Calculated properties

- As1 Ga1 Se1 Si1 (R3m): hybrid DFT (HSE06) theoretical energy gap 1.68 eV
- As2 Mg4 Te1 (R-3m): DFT (r2SCAN) shear modulus 13 GPa, E 35 GPa
- MnNi2InN (P-3m1): DFT (r2SCAN) atomic volume 11.9 Å³/atom
- Ag3 Na1 O12 Ti4 (Im-3): DFT (r2SCAN) density 5.64 g/cm³, decomposition energy (negative if stable) 40 meV per atom, crystal binding energy relative to isolated atoms 5.29 eV per atom, electronic density of states at the Fermi level N(E_F) 0.36 per eV per atom
- PbNiV2O8 (C2/m): r2SCAN+U net magnetization 0.00 μ_B/atom
- NaLaZr2O6 (Pmc21): DFT (r2SCAN) heat of formation -3.50 eV per atom
- Cu2 Ge2 S4 Se4 W1 (P-42m): DFT (r2SCAN) density 4.66 g/cm³, decomposition energy (negative if stable) 60 meV per atom, crystal binding energy relative to isolated atoms 3.91 eV per atom
- Al1 Cr8 Ni3 (C2/m): DFT (r2SCAN) atomic volume 12.3 Å³/atom
- Ba5 Cr2 O7 (Immm): DFT (r2SCAN) atomic volume 17.9 Å³/atom
- C2 In2 Zr3 (P-3m1): DFT (r2SCAN) heat of formation -0.77 eV per atom
- La2 Pd6 Si1 (R-3m): DFT (r2SCAN) atomic volume 18.7 Å³/atom
- Na2BeSiSe4 (Pc), (101) surface: DFT (r2SCAN) surface formation energy 0.32 J/m²